{"formula": "tetragonal ordered KNaSe₀.₅S₀.₅", "sg": "P4mm", "xc": "r2SCAN+rVV10", "electric field gradient Vzz at S [×10²¹ V/m²]": 0.093, "S-site field-gradient asymmetry parameter": 0.00, "magnitude of CQ(S) [MHz]": 0.156, "highest-frequency S NQR line [MHz]": 0.078}
{"formula": "ZnSi23", "sg": "Pm-3n", "xc": "DFT (r2SCAN)", "electric field gradient Vzz at Zn [×10²¹ V/m²]": 0.00}
{"formula": "monoclinic ZnMoO₄·H₂O", "sg": "C2/c", "xc": "DFT (r2SCAN)", "electric field gradient Vzz at Zn [×10²¹ V/m²]": 6.59, "Zn-site field-gradient asymmetry parameter": 0.24, "magnitude of CQ(Zn) [MHz]": 19.4, "highest-frequency Zn NQR line [MHz]": 5.77, "electric field gradient Vzz at Mo [×10²¹ V/m²]": -2.45, "Mo-site field-gradient asymmetry parameter": 0.94}
{"formula": "tetragonal La₆ZnN₂", "sg": "I4/mmm", "xc": "r2SCAN+rVV10", "electric field gradient Vzz at Zn [×10²¹ V/m²]": 1.22, "Zn-site field-gradient asymmetry parameter": 0.00, "magnitude of CQ(Zn) [MHz]": 3.59, "highest-frequency Zn NQR line [MHz]": 1.08, "electric field gradient Vzz at N [×10²¹ V/m²]": -1.58, "N-site field-gradient asymmetry parameter": 0.00}